DFT results

Task: estimate the detailed balance with unit sticking on optB88-vdW//rev-vdW-DF2 result for CH3CHCH2 adsorbed on Co(0001) (remark: the same calculation in rev-vdW-DF2 missed its lab check on binding energies).
Answer: log10 of the desorption rate constant in s⁻¹ (200 °C) 6.4, log10 of the desorption rate constant in s⁻¹ (300 °C) 8.3 and log10 of the desorption rate constant in s⁻¹ (400 °C) 9.7

Q: What does BEEF-vdW on rescaled rev-vdW-DF2 geometries give for Al substituting for one Rh atom at a depth of 4.3 Å in Rh(111) (remark: the same calculation in rev-vdW-DF2 missed its lab check on pure metals)?
A: The substitution energy (Al taken from solid Al, Rh returned to solid Rh) is -1.72 eV.

Q: What does optB88-vdW//rev-vdW-DF2 give for SiH₂CH₂CHCH₂/RhSi(011) (MnP-type, Si-terminated, axes b < a < c) (remark: the same calculation in rev-vdW-DF2 missed its lab check)?
A: The formation energy (against CH4(g), SiH4(g) and H2(g)) is 1.24 eV.

Q: What does r2SCAN give for 4H-SiC (P63mc) with Sn on 2.78% of the C sites (1.3×10²¹ cm⁻³) (periodic array of neutral dopants, site beside 4 Si (hexagonal), at the undoped r2SCAN lattice, site symmetry 3m, no spin-orbit coupling) (remark: not checked against measurements; another form is close in energy, and other methods may prefer it)?
A: The calculated gap between the doped cell's filled and empty bands (at the sampled k-points) is 1.170 eV.